At the HSE06 on r2SCAN geometries level, a Zn atom (bonded to 4 O; 3.38 Å from the defect) at interstitial H (charge -1; as H on metal; nearest metals Zn at 1.6 Å, In at 1.9 Å, Zn at 2.4 Å, Zn at 3.1 Å and Zn at 3.4 Å) in amorphous In-Zn oxide (In:Zn = 1:3) (remark: such values missed their lab check; a learned potential made the glass; usually not the lowest form at this charge; the sign means little, as η is near 1) shows a C_Q(⁶⁷Zn) of 17.7 MHz.

At the r2SCAN with semicore states level, a Zn atom (bonded to 4 O at 1.99 to 2.10 Å) in amorphous phase of In-Ga-Zn-O with 2:1:3 cation stoichiometry (pristine, quenched model 6) (remark: such values missed their lab check; a learned potential made the glass) shows a C_Q(⁶⁷Zn) of -22.1 MHz.

At the r2SCAN with semicore states level, a Zn atom (bonded to 4 O at 1.93 to 2.00 Å) in amorphous phase of In-Ga-Zn-O with 3:1:1 cation stoichiometry (pristine, quenched model 6) (remark: such values missed their lab check; a learned potential made the glass) shows a C_Q(⁶⁷Zn) of -6.0 MHz.

At the LAK on r2SCAN geometries level, a Zn atom (bonded to 4 O; 3.81 Å from the defect) (the higher in coupling of 2 such) at an O vacancy (charge 0; the missing O was bonded to 2 Ga and 1 Zn; nearest metals Ga at 1.5 Å, Ga at 1.6 Å, Zn at 1.9 Å, Ga at 3.5 Å and Zn at 3.5 Å) in amorphous In-Ga-Zn oxide (In:Ga:Zn = 1:3:2) (remark: such values missed their lab check; a learned potential made the glass) shows a C_Q(⁶⁷Zn) of 22.6 MHz.

At the r2SCAN with semicore states level, a Zn atom (bonded to 4 O at 1.90 to 2.00 Å) in amorphous ternary oxide containing gallium and zinc in a mole ratio of 1 to 5 (pristine, quenched model 7) (remark: such values missed their lab check; a learned potential made the glass) shows a C_Q(⁶⁷Zn) of -12.7 MHz.

At the LAK on r2SCAN geometries level, a Zn atom (bonded to 4 O; 3.83 Å from the defect) at an O vacancy holding one H (charge +1; as H on metal; the missing O was bonded to 2 Ga and 1 Zn; nearest metals Ga at 1.8 Å, Ga at 1.8 Å, Zn at 2.6 Å, Zn at 3.2 Å and Ga at 3.4 Å) in amorphous In-Ga-Zn oxide (In:Ga:Zn = 1:3:6) (remark: such values missed their lab check; a learned potential made the glass) shows a C_Q(⁶⁷Zn) of 12.2 MHz.

According to HSE06 on r2SCAN geometries, a Zn atom (bonded to 4 O; 3.36 Å from the defect) at interstitial H (charge -1; as H on metal; nearest metals Zn at 1.7 Å, Zn at 1.7 Å, Zn at 1.9 Å, Zn at 3.1 Å and Zn at 3.2 Å) in amorphous ternary oxide containing indium and zinc in a mole ratio of 1 to 5 (remark: such values missed their lab check; a learned potential made the glass; usually not the lowest form at this charge) has a C_Q(⁶⁷Zn) of 32.7 MHz.

According to HSE06 on r2SCAN geometries, a Zn atom (bonded to 3 O; 3.89 Å from the defect) at an O vacancy holding two H (charge +2; as one H on metal and a hydroxyl; the missing O was bonded to 2 Ga and 1 Zn; nearest metals Ga at 1.8 Å, Ga at 1.9 Å, Zn at 3.2 Å, Ga at 3.4 Å and Ga at 3.5 Å) in amorphous ternary oxide containing gallium and zinc in a mole ratio of 2 to 1 (remark: such values missed their lab check; a learned potential made the glass) has a C_Q(⁶⁷Zn) of 44.4 MHz.

According to r2SCAN with semicore states, a Zn atom (bonded to 4 O at 1.94 to 2.03 Å) (the lower in coupling of 2 such) in amorphous ternary oxide containing gallium and zinc in a mole ratio of 1 to 2 (pristine, quenched model 5) (remark: such values missed their lab check; a learned potential made the glass) has a C_Q(⁶⁷Zn) of 18.5 MHz.

At the HSE06 on r2SCAN geometries level, a Zn atom (bonded to 4 O; 3.74 Å from the defect) at an O vacancy (charge +2; the missing O was bonded to 4 In; nearest metals In at 2.4 Å, In at 2.4 Å, In at 2.7 Å, In at 2.9 Å and Zn at 3.6 Å) in amorphous ternary oxide containing indium and zinc in a mole ratio of 2 to 1 (remark: such values missed their lab check; a learned potential made the glass) shows a C_Q(⁶⁷Zn) of 14.7 MHz.

At the LAK on r2SCAN geometries level, a Zn atom (bonded to 4 O; 3.40 Å from the defect) at an O vacancy (charge +2; the missing O was bonded to 1 Ga and 2 Zn; nearest metals Zn at 1.9 Å, Ga at 2.4 Å, Zn at 2.4 Å, Ga at 2.7 Å and Zn at 2.8 Å) in amorphous ternary oxide containing gallium and zinc in a mole ratio of 1 to 1 (remark: such values missed their lab check; a learned potential made the glass) shows a C_Q(⁶⁷Zn) of -18.9 MHz.

At the r2SCAN with semicore states level, a Zn atom (bonded to 5 O at 2.00 to 2.17 Å) in amorphous ternary oxide containing indium and zinc in a mole ratio of 1 to 1 (pristine, quenched model 6) (remark: such values missed their lab check; a learned potential made the glass; the sign means little, as η is near 1) shows a C_Q(⁶⁷Zn) of -17.2 MHz.

According to HSE06 on r2SCAN geometries, a Zn atom (bonded to 4 O; 3.21 Å from the defect) at an O vacancy (charge +2; the missing O was bonded to 3 Zn; nearest metals Zn at 2.1 Å, Zn at 2.2 Å, Zn at 2.8 Å, Zn at 2.8 Å and Zn at 3.2 Å) in amorphous ternary oxide containing indium and zinc in a mole ratio of 1 to 2 (remark: such values missed their lab check; a learned potential made the glass) has a C_Q(⁶⁷Zn) of 26.1 MHz.

At the HSE06 on r2SCAN geometries level, a Zn atom (bonded to 4 O; 3.73 Å from the defect) at interstitial H (charge -1; as H on metal; nearest metals Zn at 1.6 Å, Zn at 1.9 Å, In at 2.0 Å, Zn at 2.2 Å and In at 3.4 Å) in amorphous phase of In-Ga-Zn-O with 5:1:6 cation stoichiometry (remark: such values missed their lab check; a learned potential made the glass; usually not the lowest form at this charge) shows a C_Q(⁶⁷Zn) of 15.4 MHz.

At the r2SCAN with semicore states level, a Zn atom (bonded to 4 O at 1.92 to 2.24 Å) in amorphous phase of In-Ga-Zn-O with 1:4:1 cation stoichiometry (pristine, quenched model 6) (remark: such values missed their lab check; a learned potential made the glass) shows a C_Q(⁶⁷Zn) of 50.1 MHz.

According to LAK on r2SCAN geometries, a Zn atom (bonded to 4 O; 3.65 Å from the defect) at an O vacancy holding one H (charge +1; as H on metal; the missing O was bonded to 3 Ga; nearest metals Ga at 1.8 Å, Ga at 2.3 Å, Ga at 3.1 Å, Zn at 3.1 Å and Ga at 3.5 Å) in amorphous ternary oxide containing gallium and zinc in a mole ratio of 5 to 1 (remark: such values missed their lab check; a learned potential made the glass) has a C_Q(⁶⁷Zn) of 30.6 MHz.

According to LAK on r2SCAN geometries, a Zn atom (neighbours O at 1.92, 1.93, 1.99 and 2.11 Å; nearest metal Zn at 2.91 Å; 2.34 Å from the defect) at interstitial H (charge +1; as a hydroxyl; nearest metals Zn at 2.3 Å, Ga at 2.6 Å, Ga at 2.7 Å, In at 2.9 Å and Zn at 2.9 Å) in amorphous In-Ga-Zn oxide (In:Ga:Zn = 1:1:4) (remark: such values missed their lab check; a learned potential made the glass) has a C_Q(⁶⁷Zn) of 24.4 MHz and a η_Q of 0.54.

According to LAK on r2SCAN geometries, a Zn atom (bonded to 4 O; 3.66 Å from the defect) at interstitial H (charge +1; as a hydroxyl; nearest metals Ga at 2.5 Å, Zn at 2.5 Å, Zn at 2.6 Å, In at 2.8 Å and Ga at 3.0 Å) in amorphous phase of In-Ga-Zn-O with 1:2:1 cation stoichiometry (remark: such values missed their lab check; a learned potential made the glass) has a C_Q(⁶⁷Zn) of 11.9 MHz.

At the LAK on r2SCAN geometries level, a Zn atom (bonded to 4 O; 3.53 Å from the defect) at an O vacancy holding one H (charge -1; as H on metal; the missing O was bonded to 1 In, 1 Ga and 2 Zn; nearest metals In at 2.0 Å, Zn at 2.0 Å, Zn at 2.1 Å, Ga at 2.2 Å and Zn at 3.4 Å) in amorphous phase of In-Ga-Zn-O with 1:1:2 cation stoichiometry (remark: such values missed their lab check; a learned potential made the glass; metals trap two of the electrons, and in HSE06 such forms are almost never as stable as charge +1; the sign means little, as η is near 1) shows a C_Q(⁶⁷Zn) of 12.3 MHz.